Simulation summary

Compound & Case & Theory & Remark & Result \\
\hline
NO adlayer on the Co/Si-terminated CoSi₂(110) surface & supercell area of 1.21 nm² & r2SCAN+rVV10//rev-vdW-DF2 & not checked against measurements; may be too high, as it was run without spin & average adsorption energy per adsorbate at a coverage of 0.8 nm⁻² (negative if bound) -2.12 eV; average adsorption energy per adsorbate at a coverage of 3.3 nm⁻² (negative if bound) -2.16 eV; average adsorption energy per adsorbate at a coverage of 4.9 nm⁻² (negative if bound) -2.17 eV; average adsorption energy per adsorbate at a coverage of 6.6 nm⁻² (negative if bound) -2.17 eV \\
CH₃ adlayer on Si-terminated Mo₅Si₃(110) & supercell area of 1.01 nm² & optB88-vdW//rev-vdW-DF2 & not checked against measurements; the surface itself rearranges; a forced packing, past saturation & average adsorption energy per adsorbate at a coverage of 14.9 nm⁻² (negative if bound) -0.90 eV \\
an adlayer of NH3 on Ru(10-15) & 1.35 nm² cell & r2SCAN+rVV10//rev-vdW-DF2 & at best metastable in rev-vdW-DF2; the program warned about an electronic state & average adsorption energy per adsorbate at a coverage of 8.9 nm⁻² (negative if bound) -0.73 eV \\
NH₃ overlayer on ScSi(010) (mixed Sc/Si termination, c < a < b) & supercell area of 1.16 nm² & rev-vdW-DF2 & not checked against measurements; the program warned about an electronic state & average adsorption energy per adsorbate at a coverage of 5.2 nm⁻² (negative if bound) -0.97 eV; average adsorption energy per adsorbate at a coverage of 6.9 nm⁻² (negative if bound) -0.94 eV; average adsorption energy per adsorbate at a coverage of 7.7 nm⁻² (negative if bound) -0.82 eV \\